Calculated properties

crystal, system, theory, remark, result
gaseous GeH(NMe2), name: (dimethylamido)hydridogermanium, G0W0@ωB97X-D3(BJ)//ωB97X-D3(BJ), not checked against measurements, "binding energy of occupied level 10 (counted from the highest, with levels of like energy grouped) 20.7 eV; binding energy of occupied level 11 (counted from the highest, with levels of like energy grouped) 23.1 eV; binding energy of occupied level 12 (counted from the highest, with levels of like energy grouped) 27.8 eV"
gaseous GeMe(NMe2), name: (dimethylamido)(methyl)germanium, G0W0@ωB97X-D3(BJ)//ωB97X-D3(BJ), not checked against measurements, "binding energy of occupied level 10 (counted from the highest, with levels of like energy grouped) 20.4 eV; binding energy of occupied level 11 (counted from the highest, with levels of like energy grouped) 22.0 eV; binding energy of occupied level 12 (counted from the highest, with levels of like energy grouped) 22.9 eV; binding energy of occupied level 13 (counted from the highest, with levels of like energy grouped) 27.6 eV"
gaseous BMe(OH)2, name: dihydroxy(methyl)borane, G0W0@ωB97X-D3(BJ)//ωB97X-D3(BJ), not checked against measurements, "binding energy of occupied level 10 (counted from the highest, with levels of like energy grouped) 23.0 eV; binding energy of occupied level 11 (counted from the highest, with levels of like energy grouped) 31.7 eV; binding energy of occupied level 12 (counted from the highest, with levels of like energy grouped) 32.6 eV"
gaseous SiMe(OH)3, name: trihydroxy(methyl)silane, G0W0@ωB97X-D3(BJ)//ωB97X-D3(BJ), not checked against measurements, "binding energy of occupied level 10 (counted from the highest, with levels of like energy grouped) 22.9 eV; binding energy of occupied level 11 (counted from the highest, with levels of like energy grouped) 31.3 eV; binding energy of occupied level 12 (counted from the highest, with levels of like energy grouped) 32.1 eV"
gaseous SiOClBr, name: bromochlorooxosilicon, G0W0@ωB97X-D3(BJ)//ωB97X-D3(BJ), not checked against measurements, "binding energy of occupied level 10 (counted from the highest, with levels of like energy grouped) 25.7 eV; binding energy of occupied level 11 (counted from the highest, with levels of like energy grouped) 26.9 eV; binding energy of occupied level 12 (counted from the highest, with levels of like energy grouped) 29.1 eV"